Computed values

1. orthorhombic rubidium chromium oxide Rb2CrO4 in Pnma, conduction electrons: r2SCAN+SOC (remark: The electrons are so heavy that they may hop rather than move in bands, which the calculation assumes) S (900 K, doping 1e+18 cm⁻³) -839 μV K⁻¹, S (900 K, doping 1e+19 cm⁻³) -641 μV K⁻¹, S (900 K, doping 1e+20 cm⁻³) -442 μV K⁻¹, S (900 K, doping 1e+21 cm⁻³) -242 μV K⁻¹
2. monoclinic Ca6Te5Se in C2/m, positive charge carriers (holes): HSE06+SOC S (900 K, doping 1e+18 cm⁻³) 598 μV K⁻¹, S (900 K, doping 1e+19 cm⁻³) 401 μV K⁻¹, S (900 K, doping 1e+20 cm⁻³) 212 μV K⁻¹, S (900 K, doping 1e+21 cm⁻³) 69 μV K⁻¹